Computed values

At the LAK + Boltzmann transport with a constant mean free path level, orthorhombic PdSn (relaxed using the r2SCAN functional, b the shortest axis and c the longest) (remark: not checked against measurements) shows a transverse orbital magnetoresistance Δρ/ρ at Bλ = 100 T nm (averaged over three axes) of 1.6 %, a transverse orbital magnetoresistance Δρ/ρ at Bλ = 1000 T nm (averaged over three axes) of 33 %, an orbital magnetoresistance with field parallel to current (average of three axes, B times mean free path = 100 T nm) of 0.48 % and an orbital magnetoresistance with field parallel to current (average of three axes, B times mean free path = 1000 T nm) of 10 %.
According to HSE06 + Boltzmann transport with a constant mean free path, hexagonal TiReSi [P-62m] (cell and coordinates from the r²SCAN meta-GGA) (remark: not checked against measurements) has a transverse orbital magnetoresistance Δρ/ρ at Bλ = 100 T nm (averaged over three axes) of 0.71 %, a transverse orbital magnetoresistance Δρ/ρ at Bλ = 1000 T nm (averaged over three axes) of 31 %, an orbital magnetoresistance with field parallel to current (average of three axes, B times mean free path = 100 T nm) of 0.42 % and an orbital magnetoresistance with field parallel to current (average of three axes, B times mean free path = 1000 T nm) of 13 %.
At the HSE06 + Boltzmann transport with a constant mean free path level, tetragonal LiPd₂Tl [I4/mmm] (cell and coordinates from the r²SCAN meta-GGA) (remark: not checked against measurements) shows a transverse orbital magnetoresistance Δρ/ρ at Bλ = 100 T nm (averaged over three axes) of 0.62 %, a transverse orbital magnetoresistance Δρ/ρ at Bλ = 1000 T nm (averaged over three axes) of 21 %, an orbital magnetoresistance with field parallel to current (average of three axes, B times mean free path = 100 T nm) of 0.34 % and an orbital magnetoresistance with field parallel to current (average of three axes, B times mean free path = 1000 T nm) of 9.3 %.
At the LAK + Boltzmann transport with a constant mean free path level, CaNi4B [P6/mmm] (r2SCAN structure) (remark: not checked against measurements) shows a transverse orbital magnetoresistance Δρ/ρ at Bλ = 100 T nm (averaged over three axes) of 1.9 %, a transverse orbital magnetoresistance Δρ/ρ at Bλ = 1000 T nm (averaged over three axes) of 48 %, an orbital magnetoresistance with field parallel to current (average of three axes, B times mean free path = 100 T nm) of 0.48 % and an orbital magnetoresistance with field parallel to current (average of three axes, B times mean free path = 1000 T nm) of 8.4 %.